Computed values

Formula  Symmetry  System  Method  V/N [A^3/atom]
InNbScC  P6₃mc  -  SevenNet-0 (machine-learned potential)  17.0
Al₃GaIn₂P₆  P4̄m2  -1% isotropic strain within the (110) plane  PET-OMat-S (machine-learned potential)  22.3
Rh₄PdNiS₈  F4̄3m  3 GPa  DFT-PBE  16.6
Ga₆TeS₂Se₃  P321  -  PBE+D3(BJ)  24.6
Ti₂PbBaO₆  P4/mmm  -  DFT-PBE  12.7
HfPtS4  P2/m  -  PBE+D3(BJ)  19.7
TiCdO₂Cl₂  Pmm2  -  vdW-DF-cx  18.3
ScNb2VB4  P1  P1 order with 59% unlike pairs  r2SCAN+rVV10  11.1